Simulation summary

Formula; Space group; System; Functional; Magnetic moment [Bohr magnetons per atom]
Mg2CoVO6; #11; -; PBE+U; 0.00
Na4FeNi2O6; #12; -; PBE+U; 0.31
sodium chromite; #12; at p = 4.5 GPa; DFT (PBE); 0.00
MnHg; #123; using the PdHg cell parameters; PBEsol+SOC; 1.83
HfVTi2O8; Cmmm; -1.6% uniaxial strain along [100]; vdW-DF-C09; 0.08
lithium iron(III) pyrophosphate; #4; ferromagnetic (001) planes stacked antiferromagnetically; DFT (PBE); 0.00
FeRh4Ge3; Pbam; -; DFT (PBE); 0.30
LiTiCo6C2; P4/mmm; -; DFT (PBE); 0.12
β-Fe2PO5; I41/amd; +0.5% uniaxial strain along [110]; r2SCAN meta-GGA; 0.00
VReS2Se2; #156; -; PBE+D3(BJ); 0.04
La2FeScO6; #148; -3% [0001] uniaxial strain; WC; 0.47
Bi2FeAlO6; #123; -; DFT (PBEsol); 0.24
K4CrPtF12; R-3m; +0.5% biaxial strain in the (0001) plane; HSEsol; 0.11
TaCrC2; P4/mmm; at 5 GPa; LAK; 0.62
MgCo6Ga6; #191; -; DFT (PBE); 0.27
NiGaAs; #216; using the NiSiAs cell parameters; r2SCAN meta-GGA; 0.00
Eu7TaSi4; #31; -; PBE+U; 4.33
Na4Mn4PAs3; P4mm; +1.6% biaxial strain in the (100) plane; DFT-LDA; 0.00
LiV2O4 spinel; -; biaxially strained by -0.75% in the (001) plane; DFT (PBEsol); 0.38
TiIn; P-6m2; -; r2SCAN meta-GGA; 0.60
LaMn3Si2; P6/mmm; spins alternating (0001) planes; DFT (PBEsol); 0.00
Li5Cr4MnO10; #166; -; r2SCAN meta-GGA; 0.80
Fe4PtNi3; C2/m; +1.5% biaxial strain in the (001) plane; DFT (PBEsol); 1.66
CsCl-type cobalt monosilicide; #221; -; TPSS; 0.33